Simulation summary

## C16H14BrNO2S2 in P-1, triclinic
r2SCAN+rVV10 results
number of 2p electrons per carbon atom in filled states: 2.7
occupied C 2p band center relative to the valence band maximum: -5.39 eV
number of 1s electrons per hydrogen atom in filled states: 0.6
occupied H 1s band center relative to the valence band maximum: -5.88 eV
number of 2p electrons per oxygen atom in filled states: 4.1
occupied O 2p band center relative to the valence band maximum: -4.83 eV

## Hf5Ir3 in P6_122, hexagonal
r²SCAN results
number of 5d electrons per hafnium atom in filled states: 3.0
occupied Hf 5d band center relative to the Fermi level: -2.61 eV
number of 5d electrons per iridium atom in filled states: 7.9
occupied Ir 5d band center relative to the Fermi level: -3.40 eV

## alpha-sodium disulfide
r²SCAN results
number of 3p electrons per sulfur atom in filled states: 4.8
occupied S 3p band center relative to the valence band maximum: -2.67 eV

## La3Ag9Ga2 in Immm, orthorhombic
r²SCAN results
number of 4s electrons per gallium atom in filled states: 1.4
occupied Ga 4s band center relative to the Fermi level: -6.33 eV
number of 4p electrons per gallium atom in filled states: 2.5
occupied Ga 4p band center relative to the Fermi level: -2.64 eV

## KCaLaCl6 in P-31c, trigonal
r2SCAN+rVV10 results
number of 3p electrons per potassium atom in filled states: 6.0
occupied K 3p band center relative to the valence band maximum: -10.75 eV
number of 5d electrons per lanthanum atom in filled states: 1.5
number of 4f electrons per lanthanum atom in filled states: 0.2
occupied La 4f band center relative to the valence band maximum: -0.54 eV
number of 3p electrons per chlorine atom in filled states: 5.6

## Ca2BN in C2/m, monoclinic
r2SCAN+rVV10 results
number of 2p electrons per boron atom in filled states: 2.4
occupied B 2p band center relative to the Fermi level: -4.12 eV
number of 2p electrons per nitrogen atom in filled states: 4.5
occupied N 2p band center relative to the Fermi level: -4.59 eV

## Ba5Zn2(BO3)4F2 in C2/c, monoclinic
r²SCAN results
number of 5p electrons per barium atom in filled states: 5.9
occupied Ba 5p band center relative to the valence band maximum: -10.81 eV
number of 3d electrons per zinc atom in filled states: 9.9
occupied Zn 3d band center relative to the valence band maximum: -4.46 eV
number of 2p electrons per boron atom in filled states: 1.1
occupied B 2p band center relative to the valence band maximum: -4.28 eV

## Y2RhIr4Ge3 in P-4m2
r²SCAN results
number of 4s electrons per germanium atom in filled states: 1.4
occupied Ge 4s band center relative to the Fermi level: -9.81 eV
number of 4p electrons per germanium atom in filled states: 2.9
occupied Ge 4p band center relative to the Fermi level: -4.35 eV

## WCoNi in Imm2, orthorhombic
r²SCAN results
number of 5d electrons per tungsten atom in filled states: 5.1
occupied W 5d band center relative to the Fermi level: -3.33 eV
number of 3d electrons per cobalt atom in filled states: 7.8
occupied Co 3d band center relative to the Fermi level: -2.49 eV
number of 3d electrons per nickel atom in filled states: 8.8
occupied Ni 3d band center relative to the Fermi level: -2.34 eV

## Zr2Co2Pt in P4/mbm, tetragonal
r²SCAN results
number of 4d electrons per zirconium atom in filled states: 3.1
occupied Zr 4d band center relative to the Fermi level: -2.57 eV
number of 3d electrons per cobalt atom in filled states: 7.8
occupied Co 3d band center relative to the Fermi level: -2.16 eV
number of 5d electrons per platinum atom in filled states: 8.9
occupied Pt 5d band center relative to the Fermi level: -3.52 eV

## PbCrAsO6 in P312, trigonal
r2SCAN+U results
number of 4s electrons per arsenic atom in filled states: 0.7
occupied As 4s band center relative to the valence band maximum: -9.97 eV
number of 4p electrons per arsenic atom in filled states: 1.1
occupied As 4p band center relative to the valence band maximum: -6.24 eV
number of 2p electrons per oxygen atom in filled states: 4.8
occupied O 2p band center relative to the valence band maximum: -3.66 eV

## BaLuF5 in C2/c, monoclinic
r²SCAN results
number of 2p electrons per fluorine atom in filled states: 5.7
occupied F 2p band center relative to the valence band maximum: -1.78 eV

## CoFeS4 in P2/m
r²SCAN results
number of 3d electrons per cobalt atom in filled states: 7.7
occupied Co 3d band center relative to the Fermi level: -2.36 eV
number of 3d electrons per iron atom in filled states: 6.8
occupied Fe 3d band center relative to the Fermi level: -2.24 eV
number of 3p electrons per sulfur atom in filled states: 4.3
occupied S 3p band center relative to the Fermi level: -5.45 eV

## Y2Rh5InSi2 in P4/mbm, tetragonal
r²SCAN results
number of 4d electrons per yttrium atom in filled states: 2.0
occupied Y 4d band center relative to the Fermi level: -3.30 eV
number of 4d electrons per rhodium atom in filled states: 8.4
occupied Rh 4d band center relative to the Fermi level: -3.09 eV
number of 5s electrons per indium atom in filled states: 1.1
occupied In 5s band center relative to the Fermi level: -6.52 eV

## Ti3TaGa2N2 in P3m1
r²SCAN results
number of 4p electrons per gallium atom in filled states: 2.3
occupied Ga 4p band center relative to the Fermi level: -3.29 eV
number of 2p electrons per nitrogen atom in filled states: 4.1
occupied N 2p band center relative to the Fermi level: -6.06 eV

## PdPTe in Pbcn, orthorhombic
r2SCAN+rVV10 results
number of 4d electrons per palladium atom in filled states: 9.2
occupied Pd 4d band center relative to the valence band maximum: -3.07 eV
number of 3p electrons per phosphorus atom in filled states: 3.4
occupied P 3p band center relative to the valence band maximum: -4.16 eV
number of 5s electrons per tellurium atom in filled states: 1.8
occupied Te 5s band center relative to the valence band maximum: -11.31 eV

## Au10In3 in P6_3/m, hexagonal
r²SCAN results
number of 5d electrons per gold atom in filled states: 9.7
occupied Au 5d band center relative to the Fermi level: -4.69 eV
number of 5s electrons per indium atom in filled states: 1.3
occupied In 5s band center relative to the Fermi level: -6.27 eV
number of 5p electrons per indium atom in filled states: 2.4
occupied In 5p band center relative to the Fermi level: -4.26 eV

## Mg3PtGa3 in C2/m, monoclinic
r²SCAN results
number of 5d electrons per platinum atom in filled states: 9.2
occupied Pt 5d band center relative to the Fermi level: -3.80 eV
number of 4s electrons per gallium atom in filled states: 1.4
occupied Ga 4s band center relative to the Fermi level: -6.50 eV
number of 4p electrons per gallium atom in filled states: 2.8
occupied Ga 4p band center relative to the Fermi level: -3.20 eV

## Ta4NbB6 in Cmmm
r²SCAN results
number of 5d electrons per tantalum atom in filled states: 3.9
occupied Ta 5d band center relative to the Fermi level: -3.67 eV
number of 4d electrons per niobium atom in filled states: 4.1
occupied Nb 4d band center relative to the Fermi level: -4.43 eV
number of 2p electrons per boron atom in filled states: 2.5
occupied B 2p band center relative to the Fermi level: -5.38 eV

## ScPd5Ga2 in I4/mmm, tetragonal
r²SCAN results
number of 3d electrons per scandium atom in filled states: 1.7
occupied Sc 3d band center relative to the Fermi level: -2.62 eV
number of 4d electrons per palladium atom in filled states: 9.3
occupied Pd 4d band center relative to the Fermi level: -3.34 eV
number of 4s electrons per gallium atom in filled states: 1.0
occupied Ga 4s band center relative to the Fermi level: -7.54 eV

## Sr2Ir3PdGa4 in P-4m2, tetragonal
r²SCAN results
number of 5d electrons per iridium atom in filled states: 8.3
occupied Ir 5d band center relative to the Fermi level: -2.43 eV
number of 4d electrons per palladium atom in filled states: 9.3
occupied Pd 4d band center relative to the Fermi level: -3.47 eV
number of 4s electrons per gallium atom in filled states: 1.3
occupied Ga 4s band center relative to the Fermi level: -6.83 eV

## Nb3Mo3SnSi in R3, rhombohedral
r²SCAN results
number of 5p electrons per tin atom in filled states: 2.8
occupied Sn 5p band center relative to the Fermi level: -3.73 eV
number of 3p electrons per silicon atom in filled states: 2.8
occupied Si 3p band center relative to the Fermi level: -3.65 eV

## Sc6Rh5Ga in Immm, orthorhombic
r²SCAN results
number of 4p electrons per gallium atom in filled states: 2.6
occupied Ga 4p band center relative to the Fermi level: -2.62 eV

## MoCo8 in I4/mmm, tetragonal
r²SCAN results
number of 4d electrons per molybdenum atom in filled states: 5.5
occupied Mo 4d band center relative to the Fermi level: -3.28 eV
number of 3d electrons per cobalt atom in filled states: 7.7
occupied Co 3d band center relative to the Fermi level: -2.88 eV

## Y3Cu4Ge4 in Immm, orthorhombic
r²SCAN results
number of 4p electrons per germanium atom in filled states: 3.3
occupied Ge 4p band center relative to the Fermi level: -2.96 eV

## argyrodite-type Ag7TaS6 in Pc, monoclinic
r²SCAN results
number of 4d electrons per silver atom in filled states: 9.8
occupied Ag 4d band center relative to the valence band maximum: -3.57 eV
number of 5d electrons per tantalum atom in filled states: 3.7
number of 3p electrons per sulfur atom in filled states: 4.8
occupied S 3p band center relative to the valence band maximum: -3.12 eV

## BaCuAs in P63/mmc
r2SCAN+rVV10 results
number of 4p electrons per arsenic atom in filled states: 4.7
occupied As 4p band center relative to the Fermi level: -2.71 eV

## La6Cu5Ga in Cmmm, orthorhombic
r²SCAN results
number of 5d electrons per lanthanum atom in filled states: 2.3
occupied La 5d band center relative to the Fermi level: -1.91 eV
number of 4f electrons per lanthanum atom in filled states: 0.2
occupied La 4f band center relative to the Fermi level: -1.38 eV
number of 3d electrons per copper atom in filled states: 9.7
occupied Cu 3d band center relative to the Fermi level: -3.03 eV

## Y2VIr4Si3 in P-4m2, tetragonal
r²SCAN results
number of 4d electrons per yttrium atom in filled states: 2.1
occupied Y 4d band center relative to the Fermi level: -2.83 eV
number of 3d electrons per vanadium atom in filled states: 3.9
occupied V 3d band center relative to the Fermi level: -2.23 eV
number of 5d electrons per iridium atom in filled states: 8.1
occupied Ir 5d band center relative to the Fermi level: -3.50 eV

## FePd6In in P4/mmm, tetragonal
r²SCAN results
number of 5p electrons per indium atom in filled states: 1.9
occupied In 5p band center relative to the Fermi level: -3.70 eV

## NiPdZnIn in F-43m, cubic
r²SCAN results
number of 3d electrons per nickel atom in filled states: 9.0
occupied Ni 3d band center relative to the Fermi level: -1.55 eV
number of 4d electrons per palladium atom in filled states: 9.4
occupied Pd 4d band center relative to the Fermi level: -3.57 eV
number of 3d electrons per zinc atom in filled states: 10
occupied Zn 3d band center relative to the Fermi level: -7.53 eV

## SrCu2Sb2O4Se2 in I4/mmm, tetragonal
r2SCAN+rVV10 results
number of 2p electrons per oxygen atom in filled states: 5.1
occupied O 2p band center relative to the Fermi level: -2.95 eV
number of 4p electrons per selenium atom in filled states: 4.6
occupied Se 4p band center relative to the Fermi level: -3.15 eV